{"compound": "Hg₂Te₃Zn", "space_group": "C2, No. 5", "method": "PET-OMat-S (machine-learned potential)", "isotropic shear modulus μ (Hill approximation) [GPa]": 10.45, "polycrystalline Young's modulus (Hill) [GPa]": 25.74}
{"compound": "CaCo₁₀Zr", "space_group": "P6/mmm, No. 191", "method": "PET-OMat-S (machine-learned potential)", "isotropic shear modulus μ (Hill approximation) [GPa]": 32.32, "polycrystalline Young's modulus (Hill) [GPa]": 89.88, "elastic constant C11 [GPa]": 163.9, "elastic constant C12 [GPa]": 137.0, "elastic constant C13 [GPa]": 93.94, "elastic constant C33 [GPa]": 257.2}
{"compound": "CdHg₂S₃", "space_group": "P3m1, No. 156", "method": "DFT-PBE", "remark": "doubtful: the k-mesh, or the interpolation on it, may be too coarse", "isotropic shear modulus μ (Hill approximation) [GPa]": 15.23, "polycrystalline Young's modulus (Hill) [GPa]": 41.59, "elastic constant C11 [GPa]": 77.82, "elastic constant C12 [GPa]": 41.87, "elastic constant C44 [GPa]": 13.23, "VRH Poisson's ratio": 0.365}
{"compound": "Cd₂In₃O₈Sc", "space_group": "R3̄m, No. 166", "method": "MACE-MPA-0 (machine-learned potential)", "isotropic shear modulus μ (Hill approximation) [GPa]": 45.12, "polycrystalline Young's modulus (Hill) [GPa]": 121.2, "elastic constant C11 [GPa]": 201.4, "elastic constant C12 [GPa]": 99.50, "elastic constant C13 [GPa]": 87.15, "elastic constant C33 [GPa]": 204.3}
{"compound": "OsSe₂ (osmium diselenide)", "space_group": "Pnnm, No. 58", "method": "PET-MAD-S 1.6 (machine-learned potential)", "isotropic shear modulus μ (Hill approximation) [GPa]": 106.5, "polycrystalline Young's modulus (Hill) [GPa]": 263.2, "VRH Poisson's ratio": 0.236, "longitudinal wave velocity of the polycrystalline aggregate [km/s]": 5.449, "transverse acoustic velocity vT in polycrystalline form [km/s]": 3.204, "Debye temperature from elastic constants [K]": 399.2}
{"compound": "CrHfN₂", "space_group": "P6̄m2, No. 187", "method": "PET-OMat-S (machine-learned potential)", "isotropic shear modulus μ (Hill approximation) [GPa]": 153.5, "polycrystalline Young's modulus (Hill) [GPa]": 391.0, "elastic constant C11 [GPa]": 428.1, "elastic constant C12 [GPa]": 161.6, "elastic constant C13 [GPa]": 192.7, "elastic constant C33 [GPa]": 720.1}
{"compound": "GaInSb₂", "space_group": "Cm, No. 8", "method": "MACE-MPA-0 (machine-learned potential)", "isotropic shear modulus μ (Hill approximation) [GPa]": 21.86, "polycrystalline Young's modulus (Hill) [GPa]": 56.34, "VRH Poisson's ratio": 0.288, "hardness (Vickers, empirical estimate) [GPa]": 3.302, "longitudinal wave velocity of the polycrystalline aggregate [km/s]": 3.684, "transverse acoustic velocity vT in polycrystalline form [km/s]": 2.009}
{"compound": "Ge₃N₈Si₃", "space_group": "R3, No. 146", "method": "SevenNet-0 (machine-learned potential)", "isotropic shear modulus μ (Hill approximation) [GPa]": 114.1, "polycrystalline Young's modulus (Hill) [GPa]": 291.8, "elastic constant C11 [GPa]": 398.4, "elastic constant C12 [GPa]": 141.7, "elastic constant C13 [GPa]": 117.2, "elastic constant C33 [GPa]": 431.7}
{"compound": "MgO (magnesium oxide)", "space_group": "P4₂/mnm, No. 136", "method": "DFT-PBEsol", "isotropic shear modulus μ (Hill approximation) [GPa]": 37.15, "polycrystalline Young's modulus (Hill) [GPa]": 100.5, "elastic constant C11 [GPa]": 126.2, "elastic constant C12 [GPa]": 98.21, "elastic constant C13 [GPa]": 98.59, "experiment": "MgO (Fm-3m): shear modulus 130 GPa, Young's modulus 315 GPa (ceramic, 298 K, typical value)"}
{"compound": "AgAlCo₂", "space_group": "Fm3̄m, No. 225", "method": "PET-OMat-S (machine-learned potential)", "isotropic shear modulus μ (Hill approximation) [GPa]": 40.00, "polycrystalline Young's modulus (Hill) [GPa]": 110.2, "elastic constant C11 [GPa]": 164.5, "elastic constant C12 [GPa]": 142.7, "elastic constant C44 [GPa]": 87.80, "VRH Poisson's ratio": 0.378}
{"compound": "Ge₄S₃Se", "space_group": "R3̄m, No. 166", "method": "PET-OMAD-S (machine-learned potential)", "isotropic shear modulus μ (Hill approximation) [GPa]": 36.50, "polycrystalline Young's modulus (Hill) [GPa]": 93.20, "elastic constant C11 [GPa]": 117.4, "elastic constant C12 [GPa]": 36.98, "elastic constant C13 [GPa]": 55.44, "elastic constant C33 [GPa]": 95.18}
{"compound": "HfO₈Zr₃", "space_group": "R3̄m, No. 166", "method": "SevenNet-0 (machine-learned potential)", "isotropic shear modulus μ (Hill approximation) [GPa]": 96.10, "polycrystalline Young's modulus (Hill) [GPa]": 252.9, "elastic constant C11 [GPa]": 350.0, "elastic constant C12 [GPa]": 151.5, "elastic constant C13 [GPa]": 185.3, "elastic constant C33 [GPa]": 314.9}